Compound	Symmetry	System	Functional	Remark	Result
N2TaTi	#141	vanadium hopping between interstitial positions, an ordered alloy	r²SCAN	-	Bader charge of V in the lowest-energy configuration 0.75 e; magnetic moment of the vanadium atom in the minimum-energy configuration 0 μ_B; defect-induced volume change upon relaxation, lowest-energy state 20.0 Å³; shortest V–N interatomic distance in the most stable configuration 1.92 Å; shortest V–Ti interatomic distance in the most stable configuration 2.12 Å; shortest V–Ta interatomic distance in the most stable configuration 2.49 Å
α-Al2O3	R-3c	V on Al's site, charge +2, no free-carrier scattering, 1e20 defects/cm³, averaged over directions	HSE06 (partly with r²SCAN force constants) + T-matrix and Boltzmann transport	the same calculation in r2SCAN missed its lab check on dopants that give free carriers; the defect's scattering is probably a little low	relative reduction in κph (300 K) 18 %; increase in inverse thermal conductivity at 300 K 5.7 m K/kW
amorphous Ga-Zn-O with Ga:Zn = 1:5	-	Zn atom (bonded to 4 O at 1.97 to 2.02 Å), defect-free, quenched sample 7	r²SCAN	such values missed their lab check; a learned potential made the glass	C_Q(⁶⁷Zn) 19.4 MHz; quadrupolar asymmetry parameter ηQ 0.28
elementary step Mo((CH3)3CN)2Cl2* → Mo(CH3C(CH2)(CH3)N)((CH3)3CN)Cl2* + H* on an Cl-precovered (6.8 nm⁻²) Mo(110) slab	-	1.75 nm² cell	harmonic transition-state theory on rev-vdW-DF2	this method missed its lab check on clean surfaces' barriers; may be too fast, as any rise to the separated fragments isn't counted	log₁₀ of the reaction probability per gas-surface collision at 300 °C, without blocking by the layer -0.1
interstitial Ga near the interface of amorphous HfO2 on amorphous In3GaZn2O8	-	2.6 Å into the amorphous In3GaZn2O8 from interface 2, bonded to 4 O at charge +3	r²SCAN	one site in one model; shallow levels aren't counted; includes a wider rearrangement of the stack	stable charge state across the a-In3GaZn2O8 band gap 3 e
amorphous mixed oxide of indium, gallium and zinc in the atomic proportions 3:1:2	-	O atom (bonded to 3 In and 1 Zn; 3.36 Å from the defect) at an O vacancy holding two H (charge 0; as two H on metals; the missing O was bonded to 4 In; nearest metals In at 2.1 Å, In at 2.2 Å, In at 2.5 Å, In at 2.5 Å and Ga at 3.6 Å)	r²SCAN	not checked against measurements; a learned potential made the glass; with the core hole its sign may differ	O 1s binding energy shift in the initial-state approximation, relative to the O mean in the pristine film -0.14 eV; initial-state ΔBE(O 1s) vs. the same atom without the defect 0.24 eV
β-Si3N4(0001) slab terminated by 6.0 NH2 and 6.0 NH per square nanometer of surface	-	Si atom (in Cl5H5HfN3Si2; bonded to 2 N, 2 Cl and Si) of the adsorbed product of the step Hf-N-H* + Si2Cl6 → Hf-N-Si(SiCl3)Cl2* + HCl (earlier: HfCl4 binds at N-H and loses Cl as HCl, then NH3 replaces the grafted group's Cl with NH2, releasing HCl (three times); SiCl3 = trichlorosilyl), coverage 0.67 per nm²	r²SCAN ΔSCF on r²SCAN+rVV10 geometries	its lab check passed, but had no case like this; the product may have lower forms	Si 2p3/2 core ionization energy (relative to the vacuum level of the surface with no adsorbate, calibrated using one experimental peak) 104.92 eV; Si 2p3/2 CLS relative to the substrate component 0.25 eV; initial-state Si 2p3/2 chemical shift referenced to the substrate signal 0.32 eV; final-state (screening) contribution to the Si 2p3/2 binding energy shift from the substrate line -0.07 eV
zero-bias junction of FE Hf0.5Zr0.5O2(001) (Pca2_1) with N-terminated TiN(111) on both sides	-	8 cation planes thick, ordered alloy, rock-salt TiN strained to fit the film, abrupt single-domain model, polarization counted from cubic fluorite, with 1/2 O added for each outermost cation at its top interface, polarized toward the top interface	PBEsol with a finer k-mesh on r²SCAN+rVV10 geometries	the same calculation in HSE06 missed its lab check; an electrode reconstructed	Φn (P pointing away from the interface) 2.00 eV; n-type Schottky barrier with polarisation pointing towards the interface 2.39 eV; Φp (P pointing away from the interface) 2.04 eV; hole barrier Φh at the interface with positive bound polarization charge 1.65 eV
reaction Ru(chd)(CO)3* → Ru(cyclo[CH2CHCHCHCHCH])(CO)3* + H* on Al-terminated RuAl(100) precovered with 4.3 C2H5 per nm²	-	1.61 nm² cell, chd: 1,3-cyclohexadiene	RPBE//rev-vdW-DF2	the barrier may be too high, as the path starts above the reactants' lowest state; no saddle was found on the path; the reactant is unbound in this method, so this means little	maximum energy along the proposed reaction path, relative to the adsorbed reactant 3.82 eV
the reaction HCOOH* → HCO* + OH* on Ir(111) precovered with 1.9 hfac per nm²	-	1.61 nm² cell, hfac: hexafluoroacetylacetonate	RPBE//rev-vdW-DF2	the reactant is unbound in this method, so this means little	forward barrier Ea,fwd, referenced to the adsorbed reactant 1.17 eV
c-BN	-	vanadium hopping between interstitial positions, path: the lowest for long-range travel, charge +2	HSE06	a change of spin could lower the barrier; not checked against measurements	diffusion energy barrier 1.96 eV
thermal ALD of Rh on Rh(100) from Rh(acetylacetonate)(CO)2, followed by O3	-	doses: 10 Pa for 2 s then 100 Pa for 10 s, with 5 s purges, acac: acetylacetonate	a mean-field microkinetic model on optB88-vdW//rev-vdW-DF2 (worse than guessing on published processes)	this model missed its lab check; the model has no sink for the precursor's carbon, so any that stays limits growth; saturation is unsure, as dense layers rebuild the surface; self-limited growth	net per-cycle Rh growth at 200 °C 3.7 atoms/nm²; net per-cycle Rh growth at 300 °C 4.0 atoms/nm²; net per-cycle Rh growth at 400 °C 4.1 atoms/nm²
MgZnO2	Pmc21	Ir on Zn's site, an ordered alloy	G0W0@r²SCAN + r²SCAN relaxation energies	spin-orbit coupling matters here, and is left out; less sure for a partly filled d or f shell; an unsure finite-size correction; the host's gap may be too narrow; not converged with the cell's size; not checked against measurements	(3+/2+) defect level above the top of the valence band 0.86 eV
elementary step NiCl2* → NiCl* + Cl* on NiSi(111) (Ni/Si termination, I precoverage 5.2 nm⁻²)	-	1.16 nm² cell	r²SCAN+rVV10//rev-vdW-DF2	the same calculation in rev-vdW-DF2 missed its lab check on clean surfaces' barriers; the barrier may be too high, as the path starts above the reactants' lowest state; the saddle has no imaginary mode on a rigid slab; the layer rearranges into a higher form than its reference, and a lower one may exist; any barrier to entering the layer is left out; the saddle is mainly another motion than the bond's breaking	energy of the activated complex relative to the reactant in the gas phase -2.24 eV
HCHO adsorbed on the N-terminated (10-11) surface of ε-TaN	-	-	RPBE//rev-vdW-DF2	the same calculation in rev-vdW-DF2 missed its lab check on binding energies	Gibbs adsorption energy within the harmonic approximation at 200 °C and 10 Pa -1.07 eV; Gibbs adsorption energy within the harmonic approximation at 300 °C and 10 Pa -0.81 eV; Gibbs adsorption energy within the harmonic approximation at 400 °C and 10 Pa -0.55 eV
Mg_6 cluster on low-cristobalite SiO2(101) with 4.9 single silanol groups per square nanometre	-	lowest form found, unreacted with the surface	GGA-PBEsol	the same calculation in r2SCAN+rVV10 missed its lab check; may include a change of the surface itself	binding energy per atom relative to isolated adatoms (positive = bound) 0.47 eV; reaction energy for cluster(N) → cluster(N−1) + isolated adatom, all adsorbed 0.45 eV; energy per atom above the bulk-metal reference 1.06 eV; average binding energy per atom of the supported cluster, free-atom reference (positive = bound) 0.66 eV; energy cost of dividing into two surface-bound clusters with 4 and 2 atoms 0.87 eV; energy cost of dividing into two surface-bound clusters with 3 and 3 atoms 1.62 eV
clean Cu2O(111) surface	-	N atom (in C8H21N2Si; bonded to H, C and Si, and to Cu of the surface) of reacted SiH2(NHtBu)2 (split into C8H21N2Si (on Cu and O) and OH (with O from the slab, with no bond to the surface)), coverage 0.81 per nm²	r²SCAN ΔSCF on r²SCAN+rVV10 geometries	its lab check passed, but had no case like this; another termination may be more stable; the surface is metastable, as it has a lower form; includes a rearrangement of the slab; other products may be lower	N 1s core ionization energy (relative to the vacuum level of the surface with no adsorbate, calibrated using one experimental peak) 404.54 eV
T-phase (P42/nmc) ZrO2 (110) film with 6 layers of metal ions and vacuum on both sides	-	indexed on a 3.6 × 3.6 × 5.2 Å cell, with 1 H2O taken up on each face per 26 Å² cell	r²SCAN+rVV10	not checked against measurements; the bare film is only metastable; it may have no barrier to the lower form; sensitive to the arrangement of H; only metastable	IP − IP_bare (each from the bulk valence band edge and averaged over both faces) -0.94 eV
SnS2	P-3m1	1T polytype, in shear on (0001) along [1-100], other stresses relaxed	r²SCAN+rVV10	the indices depend on the axes' setting, which may be turned 180° about c from the usual one	small-strain shear modulus 9.7 GPa
amorphous Ga-Zn oxide (Ga:Zn = 5:1)	-	Ga atom (bonded to 4 O; 3.19 Å from the defect) at an O vacancy with one H 4.0 Å away (charge +1; as H on metal; the missing O was bonded to 3 Ga; the metals nearest to the vacant site are Ga at 1.7 Å, Ga at 2.1 Å, Ga at 2.4 Å, Ga at 3.0 Å and Ga at 3.4 Å)	r²SCAN	not checked against measurements; a learned potential made the glass; includes a lasting rearrangement of the glass; without the cell's charged background, about 0.2 eV higher per unit of positive charge; with the core hole its sign may differ	Ga 1s binding energy shift in the initial-state approximation, relative to the Ga mean in the pristine film 0.43 eV; initial-state ΔBE(Ga 1s) vs. the same atom without the defect 0.05 eV
amorphous mixed oxide of indium, gallium and zinc in the atomic proportions 2:1:3	-	Zn atom (bonded to 5 O; 2.61 Å from the defect) at an O vacancy holding two H (charge +2; as one H on metal and a hydroxyl; the missing O was bonded to 3 In and 1 Zn; nearest metals In at 2.0 Å, Zn at 2.3 Å, In at 2.4 Å, In at 2.8 Å and Zn at 2.8 Å)	r²SCAN	not checked against measurements; a learned potential made the glass; without the cell's charged background, about 0.2 eV higher per unit of positive charge; with the core hole its sign may differ	Zn 1s binding energy shift in the initial-state approximation, relative to the Zn mean in the pristine film -0.34 eV; initial-state ΔBE(Zn 1s) vs. the same atom without the defect 0.23 eV
substitutional Se on the site of a threefold N with two Si and one Ga neighbours, near the Si3N4/polar GaN interface	-	1.4 Å into the amorphous Si3N4 from interface 1, the Ga face, (0001), of GaN against Si3N4	HISS	one site in one model; not checked against measurements	passivation reaction energy (negative if exothermic) exchanging atoms with trigonal Se and N2 molecules (Fermi level at mid-gap of GaN) -0.52 eV
ZrF4(100) in the β phase	-	reaction Zr* + 4 F* + CH3COOH(g) → Zr vacancy + ZrF3(CH3COO)(g) + HF(g) at a top Zr atom (originally bonded to 6 F), 1.54 nm² cell	RPBE//r²SCAN+rVV10	r2SCAN+rVV10 missed its lab check on which materials etch	ΔE_overall per atom removed 0.98 eV
an extra Rh atom in amorphous Nb2O5	-	charge -1, mean over cells' lowest sites	r²SCAN	this method missed its lab check; a learned potential made the glass	shortest interatomic distance from Rh 2.06 Å